Simulation summary

With DFT (r2SCAN), we obtain for In3Ni3Rh3ScY2 [Imm2, No. 44] (-0.5% biaxial strain in the (010) plane) a longest distance from Rh to its first shell of neighbours of 3.421 Å and a strain normal to the (010) plane of 0.504 %.

With DFT (r2SCAN), we obtain for CuNiRhZr [Pmmm, No. 47] a longest distance from Rh to its first shell of neighbours of 2.787 Å.

Calculations on RhTeS2 [C2/m] (+2.4% biaxial strain in the (001) plane) with DFT (r2SCAN) yield a longest distance from Rh to its first shell of neighbours of 2.400 Å and a strain normal to the (001) plane of -1.116 %.

With rVV10, we obtain for F6O2Rh [P-1, No. 2] (at 2 GPa) a longest distance from Rh to its first shell of neighbours of 1.889 Å and a change in volume of -8.764 %.

With DFT (r2SCAN), we obtain for GeO4Rh [Cmmm, No. 65] (+1% uniaxial strain along [010]) a longest distance from Rh to its first shell of neighbours of 1.996 Å and a mean transverse strain of -0.085 %.

With DFT (r2SCAN), we obtain for VFeRhPt [Pmmm] (+1% uniaxial strain along [001]) (remark: doubtful) a longest distance from Rh to its first shell of neighbours of 2.730 Å and a mean transverse strain of -0.325 %.